Computed values

- CsAlSe2 (space group Ama2): HSE06 calculated widest gap near the Fermi level 3.706 eV, calculated gap between filled and empty levels 3.706 eV
- SrBi2O4 (space group C2/m), Ca_Bi (site 2 of 2), 1 in 8: r2SCAN+D3(BJ) calculated widest gap near the Fermi level 2.093 eV, calculated gap between filled and empty levels 0.600 eV
- Te2Se, V_Te^0 (6-fold site) in a sheet, 48-atom cell: r²SCAN calculated widest gap near the Fermi level 0.907 eV, calculated gap between filled and empty levels 0.907 eV
- cubic SnO2 (space group Pa-3), W_Sn, 1 in 8: PBEsol (remark: doubtful: the moment doesn't fit the electron count, so bands are partly filled on this k-mesh) calculated widest gap near the Fermi level 1.078 eV, calculated gap between filled and empty levels 0.000 eV; vs measured: undoped SnO2 (rutile, P42/mnm): band gap 3.7 eV (0 K)
- BSiPN4 (space group R3), V_P^0, 49-atom cell: HSE06 calculated widest gap near the Fermi level 2.511 eV, calculated gap between filled and empty levels 2.511 eV, net spin moment of the cell 1 μB, largest spin moment on one atom 0.286 μB
- double perovskite Cs2NaYCl6: HSE06+SOC calculated widest gap near the Fermi level 6.510 eV, calculated gap between filled and empty levels 6.510 eV
- ZrSnPt2S8 (space group P-3m1), V_S^0 (site 4 of 4), 36-atom cell: N12-SX calculated widest gap near the Fermi level 0.728 eV, calculated gap between filled and empty levels 0.728 eV
- KBaSb (space group F-43m), Si substituting for Sb, 1 in 8: r²SCAN calculated widest gap near the Fermi level 1.012 eV, calculated gap between filled and empty levels 0.000 eV
- Cs2TiF4Cl2 (space group C2/m): HSE06 calculated widest gap near the Fermi level 4.975 eV, calculated gap between filled and empty levels 4.975 eV
- K2Mg2Si2O7 (space group P-31m), V_Si^0, 39-atom cell: PBEsol+D3(BJ) calculated widest gap near the Fermi level 3.848 eV, calculated gap between filled and empty levels 0.000 eV
- KCuTe (space group P63/mmc), Pb_Cu, 1 in 8: HSE06 calculated widest gap near the Fermi level 0.733 eV, calculated gap between filled and empty levels 0.000 eV
- InGa4AlSb6 (space group Pm), In_Ga^0 (site 1 of 4), 24-atom cell: HSE06 calculated widest gap near the Fermi level 0.728 eV, calculated gap between filled and empty levels 0.728 eV